{"formula": "Ti2BC", "sg": "Amm2", "xc": "HSE06", "computed band gap [eV]": 0.00}
{"formula": "B₂CTe", "sg": "No. 122", "xc": "HSE06", "computed band gap [eV]": 0.92}
{"formula": "GaSb₃Se₄Te₂", "sg": "No. 160", "case": "+1.6% equibiaxial strain in (0001)", "xc": "BEEF-vdW", "computed band gap [eV]": 0.21}
{"formula": "Na₃Li₃TePo₂", "sg": "No. 44", "case": "ε_[001] = +0.75%, uniaxial", "xc": "PBEsol+D3(BJ)", "computed band gap [eV]": 1.95}